Task: estimate the DFT (LDA) result for CdPdO2(110) surface in Pmna (3.5 Å thick layer).
Answer: calculated smallest direct gap 0.688 eV

Task: estimate the PBE+D3(BJ) result for a 2D form of BiSb3S3Te3 in Cm (1-layer).
Answer: cleavage energy 0.45 J/m²

Q: What does WC give for Hf4C3N in Pm-3m (remark: doubtful: the k-mesh, or the interpolation on it, may be too coarse)?
A: The density of states within about 0.4 eV of the Fermi level is 0.194 states/eV per atom.

Task: estimate the DFT-r2SCAN result for ZrN(10-10) surface in P63/mmc (11.0 Å thick layer).
Answer: density of states within about 0.2 eV of the Fermi level 0.378 states/eV per atom